Calculated properties

- hafnium monocarbide in Fm-3m, no. 225, Fe diffusing by the vacancy mechanism, Hf sublattice, paired with V_Hf, rich limits at the elemental references or the onset of spontaneous vacancy formation, other compounds not considered: optB86b-vdW on r2SCAN geometries (remark: the same calculation in r2SCAN missed its lab check; a lower path may be missing; diffusion in real samples may be far faster) diffusion activation energy at the equilibrium vacancy concentration under Hf-rich conditions 11.22 eV, diffusion activation energy at the equilibrium vacancy concentration under C-rich conditions 9.80 eV
- tin silicate model compound SiF3-OSn(OH)3 undergoing Si–O cleavage by HF combined with H3O⁺ in aqueous medium, explicit solvation by 3 extra waters, 1 molar etchant in preassociated form, associative channel: PBE0-D3(BJ)/SMD//B3LYP-D4 (remark: this method missed its lab check; the change with temperature is unreliable; the metal has fewer neighbors than in many solids, so may react far more easily than its film; the metal may hold too few waters; forms with a further bridge, which can be much lower, were left out) log10 of the reaction rate per bond in 1/s from the Eyring equation at 80 °C with the preassociated etchant complex at 1 M 8.2
- β-gallia, (Hf_Ga–Mg_Ga) defect complex, charge +1, spin 1/2, on the Ga site with 6 O at a mean 2.00 Å and the Ga site with 6 O at a mean 2.00 Å, about C1 symmetry, nucleus: Ga with 4 O at 1.81 to 1.92 Å, 1.92 Å from the atom with the most spin: HSE06 (remark: the isotropic part lacks core polarization) isotropic hf interaction constant a of ⁶⁹Ga -75.4 MHz, anisotropic part (A∥ − a_iso)/2 of the ⁶⁹Ga hyperfine interaction 2.09 MHz
- ordered Mg0.75Cd0.25Te in P-43m, no. 215, Co_i defect, atomically ordered alloy: HSE06 (remark: a lower state may be missing; this method missed its lab check) highest stable defect charge state 2 e, lowest stable charge state -1 e
- AlCu3 in Pmmn, no. 59, freestanding 0.89-nm-thick (001)-oriented thin film, a shorter than b, 8 atomic layers, Al/Cu-terminated on both faces, cut 0.77 Å above the next Cu layer, 300 K, current along [100]: PBEsol on rescaled r2SCAN geometries (remark: not checked against measurements) Sharvin conductance per unit width 9.24 G₀/nm, ballistic conductance per unit area 0.802 ×10¹⁵ S/m², ballistic conductance per unit area relative to bulk 0.760, conductivity relative to bulk at the same constant relaxation time 0.724
- amorphous ZrO2, one triplet O2 molecule, at one cell's lowest site, centred 2.18 Å from the nearest atom of the undisturbed glass, closest contact O to O 2.39 Å: r2SCAN on r2SCAN+rVV10 geometries (remark: not checked against measurements; a learned potential made the glass; the search can miss sites where the gas takes an electron or reacts) insertion energy (from the gas phase, negative when bound) 1.03 eV
- intermediate of the aqueous MoO2(OH)-OMoO2OH + HF2⁻ reaction (Mo–O cleavage, MoO3 cluster model), no further explicit waters, etchant at 1 mol/L, a path on which the metal first binds the new group; at this point: with the bond whole and a new group other than water on the metal: ωB97M-V/SMD//B3LYP-D4 Mo-O Wiberg bond order (bond to the leaving group) 0.83, IAO atomic charge at the Mo centre 1.97 e, leaving-oxygen IAO charge -0.82 e, Wiberg index of the Mo–F bond just formed 0.60
- Ru GB diffusion in fcc Cu (along the Σ3(112)[1-10] STGB): r2SCAN (remark: this method missed its lab check; may depend on the cell's width) minimum activation energy over directions, referenced to bulk diffusion -0.92 eV, activation energy in the easiest direction minus the bulk value, plus the segregation energy -1.00 eV
- reaction Ru(MeCp)2* → Ru(MeCp)* + (MeCp)* on Ru(0001) precovered with 7.5 O per nm², slab cell with a surface area of 1.59 nm²: RPBE//rev-vdW-DF2 (remark: the clean surface was searched harder than the layer; DFT didn't follow the whole path; the clean surface's value is doubtful) transition-state destabilisation relative to the clean surface, both energies referenced to the gas (positive = less stable) 0.63 eV
- reaction Mo((CH3)3CN)Cl2* → Mo((CH3)3CN)Cl* + Cl* on Mo(110): optB88-vdW//rev-vdW-DF2 (remark: this method puts whole depositions too far uphill; a bond is so stretched that an adsorbate may be little more than its pieces) reaction energy E_rxn, non-interacting separate adsorbates -0.73 eV
- SiCl2OC(CH3)(CHC(CH3)(O)) on the Co/Si termination of CoSi2(110): optB88-vdW//rev-vdW-DF2 (remark: the same calculation in rev-vdW-DF2 missed its lab check) E_f vs. CH4(g), H2O(g), SiH4(g), HCl(g) and H2(g) 0.73 eV
- amorphous HfO2 with a surface OH density of 6.7 nm⁻², band of the Hf-O stretch of OH bonded to Hf (2 modes per cell), 1.2 nm² per periodic cell: r2SCAN+rVV10 (remark: such values missed their lab check in r2SCAN+rVV10; one small patch, and a learned potential made the glass) lowest harmonic normal-mode frequency within the band 548 cm^-1, upper end of the band's harmonic frequency range 573 cm^-1, harmonic IR band position for out-of-plane polarization 573 cm^-1, harmonic wavenumber ν̃ probed by an in-plane electric field 564 cm^-1
- Pt segregated to the coincidence interface between Mo(110) and body-centered cubic Ta(110), 1 solute per 0.63 nm², 9:8 surface unit cell match, twist angle 19.5°, Ta strain 1.1% and 1.1%: RPBE (remark: the same calculation in r2SCAN missed its lab check; an idealized interface, with no sites tried inside the Ta; an atom of the conductor has entered the other material) Rice-Wang embrittlement energy per solute atom, signed negative for embrittlers and positive for cohesion enhancers, solute ending up on the Ta fracture surface -1.60 eV
- gas-phase ion-pair formation e⁻ + PtMe3(NH2) → PtMe3⁺ + NH2⁻ + e⁻: PBE0-D3(BJ)//ωB97X-D3(BJ) (remark: not checked against measurements) 0 K thermochemical threshold energy 8.46 eV
- non-crystalline In-Ga oxide of metal composition In:Ga = 1:2, O atom (bonded to 3 In and 1 Ga; 3.12 Å from the defect) at interstitial H (charge -1; as H on metal; nearest metals Ga at 1.7 Å, In at 1.9 Å, Ga at 3.0 Å, Ga at 3.3 Å and In at 3.3 Å): HSE06 on r2SCAN geometries (remark: such values missed their lab check; a learned potential made the glass; usually not the lowest form at this charge) nuclear quadrupole coupling constant C_Q of ¹⁷O -2.97 MHz
- Cl-covered Ta(110) (3.3 Cl atoms per nm² on the terrace), etch step *TaCl2 + *Cl → TaCl3(g) (the Ta is an adatom, and takes Cl from the terrace), 1.23 nm² slab cell: rev-vdW-DF2//r2SCAN+rVV10 (remark: not checked against measurements; other bonds change too) reaction energy to the separated products 5.17 eV, reaction energy to the adsorbed products, before desorption 0.21 eV, desorption energy of the product molecule 4.96 eV, energy to desorb the gaseous product from its lowest-energy adsorbed form found 4.86 eV
- cleavage of the Si–O bond by HF in water for the Si(OH)2F-OSiH3 cluster model of SiO2, 4 additional explicit H₂O, etchant at 1 mol L⁻¹, associative reaction path: LC-ωPBE-D3(BJ)/SMD//B3LYP-D4 (remark: this method missed its lab check) ΔG(separated reactants → reactant complex) at 25 °C 26.0 kJ/mol, Gibbs free energy of the first transition state (Si-F bond formation) relative to the separated reactants at 25 °C 42.4 kJ/mol, Gibbs free energy at 25 °C of adduct intermediate Int1 referenced to the infinitely separated reactants 19.5 kJ/mol, relative free energy of the second transition structure (H transfer) at 25 °C, with the sum of the isolated reactants set to zero 41.8 kJ/mol, Gibbs energy ΔG of the 2nd intermediate (addition complex) relative to the infinitely separated reactants at 25 °C 40.5 kJ/mol, Gibbs free energy of the product complex relative to the separated reactants at 25 °C 22.3 kJ/mol
- non-crystalline Ga-Zn oxide of metal composition Ga:Zn = 2:1, Zn atom (bonded to 4 O at 1.86 to 2.14 Å), sample 7, generated by quenching, no defect introduced: r2SCAN with semicore states (remark: such values missed their lab check; a learned potential made the glass) ⁶⁷Zn quadrupolar coupling constant C_Q -26.9 MHz
- bare WC(0001), ending in W, ordered monolayer of the thiol C6H6S (R-SH → RS* + ½ H2, R = phenyl), packing density 4.55 molecules/nm², 2 per supercell: BEEF-vdW on rev-vdW-DF2 geometries (remark: not checked against measurements) reaction energy per molecule relative to the uncoated surface and gas-phase molecules (negative = favorable) -2.30 eV, work function of the unfunctionalized surface 5.11 eV
- the transition state of the gas-phase oxidative addition Rh(hfac)(CO) + CH4 → RhH(hfac)(CH3)(CO), singlet path, step 2 of 2; hfac: hexafluoroacetylacetonate: ωB97X-D3(BJ) C–H separation for the bond that undergoes scission in the reaction 1.66 Å, C-H Mayer bond order (bond broken by the reaction) 0.22, Rh–C separation for the bond created by the reaction 2.08 Å, Mayer bond order of the new Rh–C bond made by the reaction 0.88, Rh–H separation for the bond created by the reaction 1.52 Å, Mayer bond order of the new Rh–H bond made by the reaction 0.79
- borosilicate glass (BSG) with 4 B atoms per 15 Si atoms (Si30B8O72 cell), reaction B-O + HCl → B-Cl + H-O of one molecule with one B-O bond, at the TS of a reactive B–O bond of 1.37 Å, one chosen for a low product, attacked B bound to 3 O, leaving O bound to 2 B, angle 130° to the bond: r2SCAN+rVV10 (remark: the glass is a bond-switching model) imaginary wavenumber ν̃‡ with the spectator glass atoms fixed 651 cm^-1, distance of the departing oxygen atom from the attacked boron atom 1.53 Å, distance of the molecule's chlorine atom from the attacked boron atom 2.31 Å, separation of the migrating hydrogen from the molecule-derived chlorine 1.66 Å, distance of the transferred hydrogen atom from the leaving oxygen atom 1.13 Å
- Si vacancy near the SiO2/4H-SiC(1-100) interface, 0.2 Å deep in the 4H-SiC at interface 2, bonded to 3 C atoms and 1 O atoms: HISS (remark: one site in one model; a broken-symmetry spin state; the same calculation in HSE06 missed its lab check) effective correlation energy U (negative for negative-U behavior), charge state -2 0.90 eV
- isolated Mn(ads) at step B (triangular microfacet) of Pd(111): transition-state theory on RPBE with PBEsol's prefactor (remark: the same calculation in r2SCAN+rVV10 missed its lab check on barriers; the slab's magnetism may be an artefact) single-path hop rate of a step-attached adatom along the step foot at 25 °C 6.5e+07 s⁻¹, single-path hop rate of a step-attached adatom along the step foot at 100 °C 5.4e+08 s⁻¹, single-path hop rate of a step-attached adatom along the step foot at 250 °C 5.9e+09 s⁻¹, single-path hop rate of a step-attached adatom along the step foot at 400 °C 2.2e+10 s⁻¹
- Pca2_1 Hf0.5Zr0.5O2(001) ferroelectric capacitor with Ni(001) electrodes under short-circuit boundary conditions, single-domain ordered-alloy film of 8 cation layers, abrupt interfaces, fcc-Ni coherently strained to the film, cubic fluorite as the polarization reference: LDA on r2SCAN+rVV10 geometries (remark: not checked against measurements) out-of-plane electric field in the film (negative when opposite to the polarization) 2.5 MV/cm
- HfZrO4 in Pc, Mg on Hf's site next to N on O's site, polar orthorhombic phase, Hf and Zr in alternate (001) planes, charge +2, spin 1/2, on the O site with 2 Hf and 1 Zr at a mean 2.11 Å, about C1 symmetry, nucleus: O with 1 N at 1.34 Å, 1 Mg at 2.09 Å, 1 Zr at 2.39 Å and 1 Hf at 2.89 Å, 1.34 Å from the atom with the most spin: r2SCAN on HSE06 geometries ¹⁷O quadrupole coupling constant -12.2 MHz, Voronoi spin population of the atom 0.197 electrons
- amorphous 1:3:6 indium-gallium-zinc oxide, Zn atom (bonded to 4 O; 3.98 Å from the defect) at interstitial H (charge +1; as a hydroxyl; nearest metals Ga at 2.4 Å, Ga at 2.5 Å, Zn at 2.6 Å, Zn at 2.7 Å and Ga at 2.9 Å): r2SCAN (remark: not checked against measurements; a learned potential made the glass; without the cell's charged background, about 0.2 eV higher per unit of positive charge; with the core hole its sign may differ) initial-state Zn 1s core-level shift (CLS) from the mean Zn binding energy in the defect-free film 0.05 eV, defect-induced initial-state shift in the Zn 1s binding energy of the same atom 0.16 eV
- the reaction Ru(CO)4* → Ru(CO)3* + CO* on Al/Ru-terminated RuAl(110): optB88-vdW//rev-vdW-DF2 (remark: this method puts whole depositions too far uphill; a bond is so stretched that an adsorbate may be little more than its pieces; a ligand is bound by another atom than usual) reaction energy E_rxn, non-interacting separate adsorbates 0.10 eV
- non-crystalline In-Ga oxide of metal composition In:Ga = 1:1, In atom (bonded to 6 O; 2.67 Å from the defect) at an O vacancy holding one H (charge +1; as H on metal; the missing O was bonded to 3 In and 1 Ga; nearest metals In at 2.5 Å, In at 2.5 Å, In at 2.7 Å, Ga at 2.7 Å and In at 3.0 Å): r2SCAN (remark: not checked against measurements; a learned potential made the glass; includes a lasting rearrangement of the glass; without the cell's charged background, about 0.2 eV higher per unit of positive charge; with the core hole its sign may differ) initial-state In 1s core-level shift (CLS) from the mean In binding energy in the defect-free film 0.28 eV, defect-induced initial-state shift in the In 1s binding energy of the same atom 0.18 eV
- (110) face of In0.5Ga0.5As with no preadsorbed species, etch step HF(g) → F (on 1 Ga) + H (on 1 As) (HF splitting its H-F bond, starting over Ga and As), A_cell = 1.46 nm²: r2SCAN+rVV10 (remark: the alloy is an ordered stand-in; charges from the smooth valence density) overall Bader (AIM) charge on the atoms of gas-phase origin at the TS geometry -0.42 e, net charge of the gas-derived atoms from Bader analysis of the adsorbed product state -0.91 e
- additional zinc atom in the amorphous La2Si2O7 matrix, in charge state +2, mean value across supercells: r2SCAN (remark: a learned potential made the glass) atoms-in-molecules charge of Zn in the pre-migration state 1.34 e, net spin moment at the initial site of the migration path 0.0 Bohr magnetons, distance between Zn and the closest neighboring atom in the initial configuration for migration 1.92 Å, strain energy of the amorphous host at the initial state of the hop 2.83 eV
- gallium(III) phosphide, Ir_Ga defect, spin-polarized, total moment 3 μB at charge state -1 and 2 μB at charge state -2: r2SCAN (remark: the spin is unsure; from an extrapolated curve; such barriers missed their lab check, and real ones can be far lower) classical electron trapping barrier from configuration-coordinate potential energy curves, defect charge -1 before capture 0.02 eV
- Pt(111)/w-Al0.67Sc0.33N(0001)/Pt(111) capacitor in short circuit, 8 cation planes thick, ordered alloy with zigzag chains of the rarer cation, fcc Pt strained to fit the film, abrupt single-domain model, with 1 N removed and 1 O added for each outermost cation at its top interface: spin-polarized r2SCAN+rVV10 on geometries relaxed without spin (remark: not checked against measurements) Eup − E_down per unit area 0.19 J m⁻²